We ran r2SCAN+rVV10 on an unsupported 5-cation-layer (111) slab cleaved from ferroelectric o-Hf$_{0.5}$Zr$_{0.5}$O$_{2}$ (Pca21) (P ∥ c, alternating Hf/Zr planes, 2 H$_{2}$O(ads) per face and 1 H⁺ moved (P+ face → P− face) per 45 Å²) (remark: not checked against measurements) and found that its average bond length d$_{avg}$ in cation layer 1 counted from the face on the positive side of the polarization is 2.157 angstrom, its average bond length d$_{avg}$ in cation layer 2 counted from the face on the positive side of the polarization is 2.141 angstrom, its average bond length d$_{avg}$ in cation layer 3 counted from the face on the positive side of the polarization is 2.140 angstrom, its average bond length d$_{avg}$ in cation layer 4 counted from the face on the positive side of the polarization is 2.138 angstrom and its average bond length d$_{avg}$ in cation layer 5 counted from the face on the positive side of the polarization is 2.125 angstrom.
When a suspended 3-cation-layer-thick membrane cut parallel to the (011) plane of polar orthorhombic HfO$_{2}$ (Pmn2_1) (bare slab, face polarity assigned from the unrelaxed cut, indices in the 3.4 × 5.1 × 3.8 Å basis) is calculated with r2SCAN+rVV10 (remark: not checked against measurements; the film left that phase as it relaxed, and what it became depends on the search), the average bond length d$_{avg}$ in cation layer 1 counted from the face on the positive side of the polarization is 2.107 angstrom, the average bond length d$_{avg}$ in cation layer 2 counted from the face on the positive side of the polarization is 2.123 angstrom and the average bond length d$_{avg}$ in cation layer 3 counted from the face on the positive side of the polarization is 2.107 angstrom.
We ran r2SCAN+rVV10 on a t-ZrO$_{2}$ (001) slab in vacuum (P42/nmc, 3 cation layers) (hkl relative to a 3.6 Å × 3.6 Å × 5.2 Å cell, unpassivated) (remark: not checked against measurements) and found that its average bond distance in metal layer 1 counting inward from the surface (mean of top and bottom) is 2.044 angstrom and its average bond distance in metal layer 2 counting inward from the surface (mean of top and bottom) is 2.080 angstrom.